DFT results

According to PBEsol on r2SCAN+rVV10 geometries, a pair of scandium atoms replacing aluminum at the 180-degree domain wall on (21-30) in wurtzite AlN (an IDB* with a kink every 2½ cells, whose step moves those kinks, charge 0, defect at (0.333, 0.667, 0) and (-0.667, 0.667, 0) of the non-polar parent's cell, one defect per 82 Å² of wall) (remark: not checked against measurements) has a defect binding energy at the domain wall, where positive values favour binding of 0.099 eV and an absolute energy difference between the two domains of 0.001 eV.

According to r²SCAN, wurtzite-structure Al$_{0.83}$Sc$_{0.17}$N with 33.3% of its cation sites occupied by Ga (stress-free, one quasi-random Al24Ga16Sc8N48 cell) (remark: the same calculation in r2SCAN+rVV10 missed its lab check) has a high-frequency relative permittivity ε$_{∞}$ perpendicular to c of 4.96 and an ε$_{∞}$,∥ of 5.13.

At the r2SCAN-D4/SMD//B3LYP-D4 level, the aqueous cleavage of the Ga-As bond of Ga(OH)2(H2O)-AsH2 (a cluster model of GaAs) by H3PO4 (1 further explicit water, etchant at 1 mol/L, a path on which the metal first binds the new group) (remark: this method missed its lab check; includes the metal's uptake of water; the metal may hold too few waters) shows a free energy of the Ga–O bond-forming transition state TS1 relative to the isolated reactants at 25 °C of 5.2 kJ/mol, a ΔG of the first intermediate (bond unbroken, new non-aqua ligand on the metal) vs. separated reactants at 25 °C of -45.3 kJ/mol, a Gibbs energy ΔG at 25 °C of transition state 2 (2 hydrogen transfers) referenced to infinitely separated reactants of 7.4 kJ/mol, a ΔG(IM2) relative to isolated reactants (bond unbroken, new metal-bound group other than H₂O, T = 25 °C) of -10.7 kJ/mol and a Gibbs free energy of the product complex relative to the separated reactants at 25 °C of -31.8 kJ/mol.

According to r²SCAN, an O atom (neighbours Ga at 1.84 Å (which has 4 O), Zn at 1.94 Å (4 O), Ga at 1.97 Å (5 O)) in amorphous In-Ga-Zn oxide (In:Ga:Zn = 2:2:1) (defect-free, quenched sample 2) (remark: not checked against measurements; a learned potential made the glass) has an initial-state O 1s core-level binding energy shift relative to the O average in the defect-free film of -0.30 eV.

According to HSE06 (partly with r2SCAN force constants) + T-matrix and Boltzmann transport, Si replacing As in cubic boron arsenide [F-43m] (charge -1, no free-carrier scattering, 1e20 defects/cm³) (remark: the same calculation in r2SCAN missed its lab check on dopants that give free carriers) has an average phonon-defect scattering rate at 1.5 THz of 0.079 ns⁻¹, an average phonon-defect scattering rate at 2 THz of 0.24 ns⁻¹, an average phonon-defect scattering rate at 3 THz of 1.2 ns⁻¹, an average phonon-defect scattering rate at 4 THz of 4.7 ns⁻¹, an average phonon-defect scattering rate at 6 THz of 34 ns⁻¹ and an average phonon-defect scattering rate at 8 THz of 55 ns⁻¹.

At the r²SCAN level, an O atom (bonded to 2 In and 1 Ga; 2.68 Å from the defect) at an O vacancy (charge 0; the missing O was bonded to 1 In, 1 Ga and 2 Zn; nearest metals In at 1.5 Å, Ga at 1.8 Å, Zn at 1.8 Å, Zn at 2.8 Å and Ga at 3.7 Å) in amorphous phase of In-Ga-Zn-O with 2:1:1 cation stoichiometry (remark: not checked against measurements; a learned potential made the glass; with the core hole its sign may differ) shows an initial-state O 1s core-level binding energy shift relative to the O average in the defect-free film of -0.39 eV and an O 1s BE shift (initial state only, same atom, defective minus pristine) of 0.03 eV.

According to rev-vdW-DF2, CH adsorbed on Si-terminated hexagonal MoSi2(10-11) has a q$_{ads}$ (Bader) of -1.75 e, a work function change upon adsorption at one adsorbate per 1.07 nm² of -0.14 eV and a maximum harmonic vibrational wavenumber of the adsorbate of 3032 cm^-1.

According to RPBE//rev-vdW-DF2, the decomposition of surface-bound NH$_{2}$NH to surface-bound NH$_{2}$N and hydrogen adatom on Rh(211) (remark: not checked against measurements) has a ΔE$_{rxn}$ (species adsorbed separately) of -0.10 eV.

According to LDA on r2SCAN+rVV10 geometries, a free-standing (110) film of 3 cation layers cut from cubic (Fm-3m) HfO2 (bare, held to its symmetry) (remark: not checked against measurements) has an energy of the uncleaved crystal above the bulk monoclinic phase (space group P21/c) of 166.0 meV per cation.

According to B3LYP-D4/C-PCM, the first transition state in the aqueous cleavage of the Si-N bond of Si(NHSiH3)2F-NHSiH3 (a cluster model of silicon nitride) by HCl (3 further explicit waters, etchant at 1 mol/L, its parts already together, associative path; at this point: Si-Cl forms) has a length of the Si–N bond to the leaving group of 1.822 Å, an unsigned wavenumber of the imaginary mode of 68 cm^-1, a forming Si–Cl bond distance of 2.840 Å and an entering group–reaction centre–leaving group angle of 83 °.

According to r2SCAN+rVV10, tetrakis(tert-butoxo)hafnium adsorbed on bare C54-TiSi$_{2}$(001) slab (1.57 nm² cell) (remark: the slab has a lower form) has an adsorption-induced change in cell dipole moment, positive with the positive end outward of 0.62 e Å, a work-function shift on adsorption of -0.75 eV, a zero-point energy (ZPE) contribution to the adsorption energy of 0.06 eV and a harmonic adsorption entropy at 250 °C and 1 bar of -320 J/(mol K).

At the HSE06 level, tetragonal yttrium nickel borocarbide (YNi$_{2}$B$_{2}$C) [I4/mmm] (r2SCAN structure) shows a Sharvin conductance per unit area through the (001) plane of 0.582 ×10¹⁵ S/m², a Sharvin conductance per unit area through the (100) plane of 0.739 ×10¹⁵ S/m², a Sharvin conductance per unit area through the (110) plane of 0.786 ×10¹⁵ S/m², a Sharvin conductance per unit area through the (101) plane of 0.734 ×10¹⁵ S/m² and a Sharvin conductance per unit area through the (111) plane of 0.775 ×10¹⁵ S/m².

According to B3LYP-D4/C-PCM with no outer waters, [Au(C$_{3}$H$_{4}$N$_{2}$)(H$_{2}$O)$_{3}$]³⁺ in aqueous solution (square planar, singlet, ligand bound by 1 ring N, protonated at ring N; ligand, in any protonation state: pyrazole) has a harmonic wavenumber of the highest-frequency mode of 3695 cm^-1.

According to HSE06-D3(BJ)//r2SCAN+rVV10, the reaction O-H* + ZrCp(NMe2)3 → O-Zr(C5H5)(NMe2)2* + HNMe2 (first ligand exchange) on hydroxylated monoclinic ZrO$_{2}$(-111) with 4.5 bridging OH/nm² (1.33 nm² cell) (remark: r2SCAN+rVV10 missed its lab check on barriers; the saddle covers only part of the step; the saddle may be that of another motion) has an activation barrier from an intermediate of 0.21 eV, a TS energy vs. separated reactants of -2.37 eV, a reverse activation energy from the adsorbed products of 0.41 eV and an overall activation energy, largest rise from any state to a later one, with desorption included of 0.32 eV.

According to rev-vdW-DF2//r2SCAN+rVV10, the reaction Ru(chd)(CO)3 → Ru(chd)(CO)2* + CO (Ru(chd)(CO)3 = tricarbonyl(1,3-cyclohexadiene)ruthenium) on a-Si$_{3}$N$_{4}$ surface bearing 4.3 NH$_{2}$ groups and 4.3 NH groups per nm² (1.16 nm² cell) (remark: not checked against measurements; its edge-sharing tetrahedra may be unusually reactive; one patch of a glass that a learned potential made; the slab has a lower form) has a reaction energy to the adsorbed products, relative to the separated reactants of 0.31 eV, a reaction energy to the fully separated products, referenced to the separated reactants of 0.50 eV and a desorption energy E$_{des}$ of the gas-phase product of 0.19 eV.

According to rev-vdW-DF2, a single W adatom on Si(111), with one CH3 on each top Si atom (unreacted with the surface) (remark: the same calculation in r2SCAN+rVV10 missed its lab check; rests on an intact structure that is metastable against reacting with the surface) has an adsorption energy relative to the isolated gas-phase atom (positive = exothermic) of 0.26 eV.

According to binary-encounter-Bethe (BEB) theory on Hartree-Fock orbitals with an ωB97M-V threshold, gaseous MoPhF5 (name: pentafluoro(phenyl)molybdenum) (remark: not checked against measurements; Hartree-Fock's electronic state may differ from DFT's) has a total cross section for ionization by electron impact at 70 eV of 18.0 Å², a total cross section for ionization by electron impact at 100 eV of 18.7 Å², a total cross section for ionization by electron impact at 200 eV of 16.3 Å², a total cross section for ionization by electron impact at 500 eV of 10.3 Å² and a total cross section for ionization by electron impact at 1000 eV of 6.49 Å².

According to r2SCAN on HSE06 geometries, N replacing O complexed with N replacing O in α-alumina [R-3c] (charge +2, spin 1, about C1 symmetry, nucleus: Al with 5 O at 1.85 to 1.97 Å and 1 N at 2.01 Å, 2.79 Å from the atom with the most spin) has an aluminum-27 nuclear quadrupole coupling eQV_zz/h of 3.35 MHz and a site spin magnetisation (Voronoi-cell integration) of 0.034 electrons.

According to LAK ΔSCF on r2SCAN geometries, a Zn atom (with a share of the trapped electrons; neighbours O at 1.94, 1.99 and 1.99 Å; nearest metal In at 2.53 Å; 4.38 Å from the defect) at interstitial H (charge -1; as a hydroxyl; nearest metals Zn at 2.6 Å, Zn at 2.6 Å, Ga at 2.6 Å, Ga at 2.6 Å and In at 2.9 Å) in amorphous phase of In-Ga-Zn-O with 1:1:2 cation stoichiometry (remark: not checked against measurements; a learned potential made the glass; metals trap two of the electrons, and in HSE06 such forms are almost never as stable as charge +1; includes a lasting rearrangement of the glass; without the cell's charged background, about 0.2 eV higher per unit of positive charge) has a core-electron binding energy shift ΔCEBE of Zn 2p from the Zn mean in the defect-free film of 0.14 eV.

According to PBE0-D3(BJ)//ωB97X-D3(BJ), the gas-phase dissociative ionization e⁻ + SiH2ClBr → SiHClBr⁺ + H + 2 e⁻ (remark: not checked against measurements) has a 0 K thermochemical limit for the reaction of 11.43 eV.

According to RPBE//r2SCAN+rVV10, the reaction Hf(NMe2)4 → C8H23HfN4* + H* (by C-H scission; Hf(NMe2)4 = tetrakis(dimethylamido)hafnium) on Ru(0001) (clean surface) (1.01 nm² cell) (remark: r2SCAN+rVV10 missed its lab check on barriers; crowded by its periodic images) has a ΔE‡ (from the adsorbed state) of 0.49 eV and an apparent activation energy relative to the separated reactants of 0.85 eV.

At the r2SCAN on r2SCAN+rVV10 geometries level, a C atom (in C9H24HfN3; bonded to 3 H and C; one of 3 alike) of the adsorbed product of the step O-H* + Hf(NEtMe)4 → O-Hf(NEtMe)3* + HNEtMe on a-SiO$_{2}$ (4.1 OH/nm²) (coverage 0.69 per nm²) (remark: one small patch, and a learned potential made the glass; the surface is metastable, as it has a lower form; the product may have lower forms) shows a Bader charge on C in the ground state of 0.03 e, a Bader charge of C with the core hole (hole charge included) of -1.14 e, an increase in the adsorbate's Bader electron population with the core hole (an overestimate of the charge transfer) of 0.06 and a range of initial-state C 1s core-level shifts among like atoms (max − min) of 0.30 eV.

According to HSE06 on r2SCAN geometries, an O atom (bonded to 3 Ga at 1.83 to 1.92 Å) in amorphous Ga-Zn-O with Ga:Zn = 5:1 (defect-free, quenched sample 1) (remark: such values missed their lab check; a learned potential made the glass) has a ¹⁷O NMR quadrupolar coupling parameter C_Q of 6.09 MHz.

According to DD-PBE0, interstitial F in a non-crystalline In-Ga-Zn mixed oxide (In:Ga:Zn = 1:3:2 by moles of metal) (at a site where it rests at charge -1 as a fluoride ion, with F bonded to Ga at 2.04 Å, In at 2.24 Å, Fermi level at the conduction band minimum, against ½F2) (remark: a learned potential made the glass; not checked against measurements; one site in one model) has an E^f (q = -1) of -4.08 eV.